Calculated properties

* Ti2N [P42/mnm], vacancy-mediated Na diffusion, Ti-site substitutional–vacancy pair, vacancy also on the Ti site: DFT (r2SCAN) (remark: this method missed its lab check) activation energy of diffusion at a fixed vacancy concentration 2.05 eV
* clean TiN(100), band of the Mo-Cl stretch of Cl bonded to Mo and Ti (mixed with the motion of the slab's own bonds; 2 modes per cell) at the reacting site after the step MoO2Cl2 → MoO2Cl* + Cl*, cell area 1.2 nm²: DFT (PBEsol) (remark: the product may have lower forms) mean length of the stretching bonds 2.380 Å
* V2N [P-31m], B interstitial (B(i)), another low-energy site, B with 6 V and 2 N neighbors, 1.96 Å from the nearest ideal V lattice position: DFT (r2SCAN) (remark: rough, from a coarse k-mesh) relaxation volume 6.1 Å³
* amorphous In-Zn oxide (In:Zn = 1:1), O atom (bonded to 2 In and 2 Zn; 3.07 Å from the defect) at interstitial H (charge -1; as a hydroxyl; nearest metals Zn at 2.5 Å, Zn at 2.7 Å, In at 2.8 Å, In at 2.8 Å and In at 3.0 Å): LAK on r²SCAN geometries (remark: such values missed their lab check; a learned potential made the glass; it may ionize in a larger cell; metals trap two of the electrons, and in HSE06 such forms are almost never as stable as charge +1) quadrupole coupling C_Q of ¹⁷O -2.01 MHz
* Ni2Al3 [P-3m1], freestanding (11-20) thin film (t = 1 nm), number of atomic layers N = 5: RPBE on rescaled r²SCAN geometries (remark: this method missed its lab check on elements' work functions) work function 4.60 eV
* amorphous In-Ga oxide (In:Ga = 1:2), Ga atom (with a share of the trapped electrons; neighbours O at 1.92, 1.94 and 1.95 Å; nearest metal Ga at 2.68 Å; 1.64 Å from the defect) at an O vacancy (charge 0; the missing O was bonded to 3 Ga; nearest metals Ga at 1.5 Å, Ga at 1.6 Å, Ga at 2.6 Å, In at 3.1 Å and Ga at 3.4 Å): DFT (r2SCAN) (remark: not checked against measurements; a learned potential made the glass; with the core hole its sign may differ) initial-state Ga 1s binding-energy shift (relative to its element's mean in the defect-free film) -0.20 eV, initial-state Ga 1s binding-energy shift (relative to the same atom without the defect) -0.27 eV
* perovskite-phase KTaO3, (110) film at 0% biaxial strain, space group Pm-3m, pseudocubic axes a ≤ b: DFT-LDA (remark: not checked against measurements) lattice constant a 3.957 Å, lattice constant b 3.957 Å, lattice constant c 3.957 Å, volume per formula unit 61.97 Å³, mean bond angle at the anions that join octahedra 180.0 degrees
* the gas-phase abstraction WCl6 + GeH3 → WCl5 + GeH3Cl: PBE0-D3(BJ)//ωB97X-D3(BJ) (remark: the same calculation in ωB97M-V missed its lab check on transition metals' reaction enthalpies; strong spin-orbit coupling is left out) reaction enthalpy at 298 K -185.9 kJ/mol
* 4H-SiC(0001), with one H on each top Si atom, etch step (*C)Si(OH)3 + H2O(g) → *CH + Si(OH)4(g) (H2O breaking the last Si-C back bond; once the site has reacted with 2 H2O), 0.98 nm² cell: rev-vdW-DF2//r²SCAN+rVV10 (remark: not checked against measurements; may include the relief of strain in an etched pit; on the hexagonally stacked one of this polytype's two terraces) reaction energy (from the separated reactants to the separated products) -2.75 eV, reaction energy (from the separated reactants to the adsorbed products, before desorption) -3.26 eV, desorption energy of the gaseous product 0.50 eV
* NiAl [Pm-3m], atomic C adsorbate on the (110)-oriented surface, unreconstructed, with the step along [1-11], on the vicinal (5 4 -1) surface with terraces 10.5 Å wide, one C per 9.9 Å of step, with C at the step, bonded to 1 Ni of the step's edge, 1 Ni of the step's foot, 1 Al of the step's edge and 1 Al of the step's foot: DFT (PBEsol) (remark: not checked against measurements; on a coarse k-mesh; may be a saddle) energy above its best site at the step 0.22 eV
* bixbyite In2O3, Au at the In position (AuIn), charge +1, spin 1/2, on the In site with 6 O at a mean 2.18 Å, about Ci symmetry, nucleus: In with 6 O at 2.13 to 2.23 Å, 3.87 Å from the atom with the most spin, mean of 2 alike: r²SCAN on HSE06 geometries (remark: this charge is never the stable one; rough, as it's sensitive to the k-mesh; the isotropic part lacks core polarization) isotropic ¹¹⁵In hyperfine coupling a -21.9 MHz, axial ¹¹⁵In hyperfine coupling b (A∥ = a + 2b) 2.67 MHz
* the reaction SiFCH3* → SiCH3* + F* on Co/Si-terminated CoSi2(110): harmonic transition-state theory on r²SCAN+rVV10//rev-vdW-DF2 (remark: the same calculation in rev-vdW-DF2 missed its lab check on barriers) log10 of the forward rate constant in s⁻¹ (200 °C) 5.5, log10 of the forward rate constant in s⁻¹ (300 °C) 6.7, log10 of the forward rate constant in s⁻¹ (400 °C) 7.6, log10 of the backward rate constant in s⁻¹ (300 °C, per site at unit coverages) 3.2
* Zn2SnO4 (P4122) with Sb on 6.25% of the Sn sites (7.7×10²⁰ cm⁻³), periodic array of neutral dopants, at the undoped r2SCAN lattice, no spin-orbit coupling: LAK on r²SCAN geometries (remark: the same calculation in HSE06 missed its lab check) Fermi level above the valence band edge 3.145 eV, rise of the absorption edge 0.874 eV, optical effective mass of the electrons 0.400 m_e, unscreened plasma energy 1.63 eV
* reaction acac* → CH3C(CH)O* + CH3CO* on Al/Cu-terminated η2-CuAl(001) (axes b < c < a), acac: acetylacetonate: r²SCAN+rVV10//rev-vdW-DF2 (remark: not checked against measurements) reaction energy (each species adsorbed separately) 0.18 eV
* gas-phase conversion of WOF4 to WO(SiCl3)F3 via silylation by SiHCl3 with release of HF: ωB97X-D3(BJ) W-Si distance (new bond in the first product) 2.56 Å, W-Si Mayer bond order (new bond in the first product) 0.85, Hirshfeld charge on the W in the first product 0.81 e, H-F distance (new bond in the second product) 0.93 Å, H-F Mayer bond order (new bond in the second product) 0.97
* C2H4 on Rh(100), surface cell area 1.16 nm²: rev-vdW-DF2 work function (6.0 per nm²) 4.23 eV, mean Bader charge per adsorbate (6.0 per nm²) -0.19 e, work function (6.9 per nm²) 4.25 eV, mean Bader charge per adsorbate (6.9 per nm²) -0.19 e
* F2 adsorbed on aminated monoclinic HfO2(001), with 3.8 bridging NH2 and 3.8 bridging OH per nm², coverage 0.95 per nm², reacted: split into F (on N) and F (on Hf), 1 F-F bond opened: r²SCAN+rVV10 (remark: not checked against measurements; the surface is metastable, as it has a lower form; other products may be lower) reactive adsorption energy from the gas (negative if exothermic) -4.66 eV
* single Pt adatom at a close-packed step of Ag(100): transition-state theory on r²SCAN+rVV10 (remark: this method missed its lab check on barriers; the adatom is metastable, as it's lower once it enters or rearranges the surface) rate per path of hopping along the step's foot (25 °C) 310 s⁻¹, rate per path of hopping along the step's foot (100 °C) 31000 s⁻¹, rate per path of hopping along the step's foot (250 °C) 5.8e+06 s⁻¹, rate per path of hopping along the step's foot (400 °C) 1.1e+08 s⁻¹
* wurtzite GaN [P63mc], Pd at the Ga position (PdGa), charge 0, spin 3/2, about C3v symmetry, nucleus: Ga with 4 N at 1.95 to 1.96 Å, 5.18 Å from the atom with the most spin: PBEsol on HSE06 geometries (remark: the isotropic part lacks core polarization) isotropic ⁶⁹Ga hyperfine coupling a -1.88 MHz, axial ⁶⁹Ga hyperfine coupling b (A∥ = a + 2b) 0.16 MHz
* Ge4SeS3 [P-1], Bi at the S position (BiS), alloy with ordered site occupancy, 2i crystallographic site with 3 adjacent germanium atoms, 2.43 Å away on average: hybrid DFT (HSE06) (remark: spin-orbit coupling matters here, and is left out; not checked against measurements) transition level above valence band (+1/0) 0.28 eV, transition level below conduction band (+1/0) 1.36 eV, transition level above valence band (0/-1) 0.52 eV, transition level below conduction band (0/-1) 1.11 eV
* near-interface V_O, SiO2 on Si-strained Si0.75Ge0.25(110), distance to interface 2 = 3.4 Å, in a-SiO2, Si coordination number 2: hybrid DFT (HSE06) (remark: one site in one model; a metastable level; the carrier is trapped on other atoms nearby; its rebonding leaves an atom further out short of a bond; this method missed its lab check) transition level above valence band of Si0.75Ge0.25 (+2/+1) 0.18 eV, transition level below conduction band of Si0.75Ge0.25 (+2/+1) 0.72 eV, transition level above valence band of amorphous SiO2 (+2/+1) 4.04 eV, transition level below conduction band of amorphous SiO2 (+2/+1) 3.43 eV
* reaction Si2H6* → 2 SiH3* on Ni/Si-terminated NiSi(010) (axes b < a < c): harmonic transition-state theory on rev-vdW-DF2 (remark: this method missed its lab check on barriers; an adsorbate has partly split) log10 of the forward rate constant in s⁻¹ (200 °C) 8.4, log10 of the forward rate constant in s⁻¹ (300 °C) 9.2, log10 of the forward rate constant in s⁻¹ (400 °C) 9.8
* molybdenite (MoS2) [P63/mmc], O at the S position complexed with Ta at the Mo position (OS–TaMo), 2H phase, at the experimental lattice parameters, q = -1: DFT (r2SCAN) Bader charge of S (mean over 2 atoms 4.0 Å from the defect's centre) -0.65 e, Bader charge of Mo (mean over 2 atoms 4.1 Å from the defect's centre) 1.23 e
* isolated ZnO(100) slab of 8 cation planes built from the B1 (Fm-3m) phase, 2 by 2 cell, each surface having taken up 4 H2O for every 36 Å²: r²SCAN on r²SCAN+rVV10 geometries (remark: not checked against measurements; sensitive to the arrangement of H) magnitude of the difference between its faces' vacuum levels 0.01 eV